{"compound": "Pd5GaAs", "space_group": "P4/mmm", "system": "Ge substituting for Ga, 1 in 4", "method": "DFT-PBEsol", "substitution energy [eV]": 0.64}
{"compound": "trigonal ordered PtS1.5Te0.5", "space_group": "P3m1, No. 156", "system": "As_S defect (site 2 of 3), on 1 of 12 sublattice sites", "method": "PET-OMat-S (machine-learned potential)", "remark": "doubtful: it includes the strain energy of another functional's geometry", "substitution energy [eV]": 0.09}
{"compound": "trigonal Ga3AsSb2", "space_group": "P3m1, No. 156", "system": "P_Sb defect (site 2 of 2), on 1 of 8 sublattice sites", "method": "WC", "remark": "doubtful: it includes the strain energy of another functional's geometry", "substitution energy [eV]": -0.38}
{"compound": "AlB2-type yttrium diboride", "system": "Hf_Y defect, on 1 of 8 sublattice sites", "method": "DFT-r2SCAN", "substitution energy [eV]": -0.94}
{"compound": "tetragonal ordered MgSn0.5Si0.5N2", "space_group": "I-4, No. 82", "system": "C_N defect, on 1 of 16 sublattice sites", "method": "MACE-MPA-0 (machine-learned potential)", "substitution energy [eV]": 2.87}
{"compound": "monoclinic Al6NbTi", "space_group": "C2/m, No. 12", "system": "In_Al defect (next to 8 Al, 1 Nb and 3 Ti), on 1 of 18 sublattice sites", "method": "DFT-PBEsol", "substitution energy [eV]": 0.69}
{"compound": "hexagonal ordered Si0.5Ge0.5", "space_group": "P-6m2, No. 187", "system": "Sb_Ge defect, doped at 1 in 18, biaxially strained by +0.8% in the (0001) plane", "method": "DFT-PBEsol", "substitution energy [eV]": 0.83}
{"compound": "monoclinic ordered Hf0.125Ti0.875Si", "space_group": "Pm, No. 6", "system": "Zr_Ti defect (site 7 of 7), on 1 of 14 sublattice sites", "method": "SevenNet-l3i5 (machine-learned potential)", "substitution energy [eV]": -0.02}
{"compound": "rhombohedral ordered Sn0.375Si0.625", "space_group": "R3m, No. 160", "system": "Sb_Si defect (site 4 of 5), doped at 1 in 20, biaxially strained by +1.6% in the (0001) plane", "method": "DFT-PBEsol", "remark": "doubtful: it includes the strain energy of another functional's geometry", "substitution energy [eV]": 0.32}
{"compound": "trigonal ordered GaTe0.25Se0.5S0.25", "space_group": "P3m1, No. 156", "system": "Sb_Se defect (site 1 of 2), on 1 of 8 sublattice sites", "method": "r²SCAN+D3(BJ)", "substitution energy [eV]": 2.14}
{"compound": "PtPdSi2", "space_group": "Pmc21", "system": "Bi substituting for Si (next to 4 Pd, 2 Pt and 2 Si), 1 in 16", "method": "DFT (LDA)", "substitution energy [eV]": 2.16}
{"compound": "tetragonal ordered Cd0.5Hg0.5Br2", "space_group": "P-4m2, No. 115", "system": "Al_Cd defect, doped at 1 in 4, biaxially strained by +2% in the (001) plane", "method": "MACE-MPA-0+D3(BJ) (machine-learned potential)", "substitution energy [eV]": -0.45}
{"compound": "hexagonal indium zinc sulfide", "space_group": "P63mc, No. 186", "system": "Ga_Zn defect, on 1 of 6 sublattice sites", "method": "PET-OMat-S (machine-learned potential)", "remark": "doubtful: it includes the strain energy of another functional's geometry", "substitution energy [eV]": -0.44}
{"compound": "rhombohedral Ga2InScO6", "space_group": "R3, No. 146", "system": "Al_Ga defect (site 1 of 2), on 1 of 8 sublattice sites", "method": "DFT-PBEsol", "substitution energy [eV]": -2.85}
{"compound": "trigonal PtSnS4", "space_group": "P3m1, No. 156", "system": "Ga_Pt defect, on 1 of 4 sublattice sites", "method": "rev-vdW-DF2", "substitution energy [eV]": 0.15}
{"compound": "SnGe7", "space_group": "P3m1", "system": "Al substituting for Sn, 1 in 4", "method": "DFT (LDA)", "substitution energy [eV]": -0.21}